- Hf4CN3 (space group P4/mmm): SCAN+rVV10 density of states within about 0.4 eV of the Fermi level 0.258 states/eV per atom
- γ-MoC (space group P-6m2), Ca substituting for Mo, 1 in 18: DFT (PBEsol) substitution energy 5.24 eV
- VMoRu (space group P4/nmm), (110) surface, 8.5 Å film: DFT (PBEsol) surface energy 2.80 J/m²
- Ta4V2Si5 (space group C2/c): DFT (r2SCAN) density of states within about 0.4 eV of the Fermi level 0.509 states/eV per atom
- (100) gallium orthotantalate surface (space group I41md, no. 109), 9.8 Å thick layer: hybrid DFT (HSE06) electron affinity 4.96 eV
- AgCo3Cu2 (space group P3m1, no. 156): DFT (r2SCAN) lattice constant a 2.575 Å, lattice constant c 12.80 Å, density 9.303 g/cm³, mean distance to the nearest neighbour 2.498 Å, shortest distance between two atoms 2.408 Å
- HfO8Zr3 (space group I-42m, no. 121), neutral Li interstitial (Li_{i}), 24-atom supercell: mBJ net spin moment of the cell 1 μB, largest spin moment on one atom 0.183 μB
- (100) C2Mn2Sr surface (space group I4/mmm, no. 139), 3.5 Å thick layer: DFT (r2SCAN) surface energy 1.74 J/m²
- Hf4Zr2TiN7 (space group R3m): HSE12s density of states within about 0.4 eV of the Fermi level 0.286 states/eV per atom
- Y2Zr2N3 (space group C2/m), (001) surface, 11.1 Å film: r²SCAN+D3(BJ)-ATM+SOC (remark: doubtful: it includes the strain energy of another functional's geometry) surface energy 1.99 J/m²
- Pt7Cu4 (space group P-1), neutral Cu-on-Pt antisite (site 2 of 4), 33-atom cell, Cu-rich: SevenNet-0 (machine-learned potential) formation energy -0.24 eV
- CaPt2B2C (space group I4/mmm), neutral C vacancy, 30-atom cell: r²SCAN+SOC density of states within about 0.4 eV of the Fermi level 0.183 states/eV per atom
- Li4SrAs2 (space group R-3m), (11-20) surface, 4.4 Å film: DFT (PBEsol) ionization energy 2.99 eV
- (100) CaNi2O5 surface (space group Pmmn, no. 59), 3.6 Å thick layer: r²SCAN+rVV10 ionization energy 5.55 eV
- Al4Pt2RhRu (space group P4mm, no. 99), neutral Al-site vacancy (V_{Al}) (next to 8 Pt), 32-atom supercell: AM05 density of states within about 0.4 eV of the Fermi level 0.302 states/eV per atom
- wurtz-stannite Cu2FeS4Si, Ge incorporated on the Si sublattice (Ge_{Si}), substitution level 1/4: PBEsol+DMFT largest lasting moment of a d shell in the paramagnet 3.785 μB, largest instantaneous moment of a d shell 3.825 μB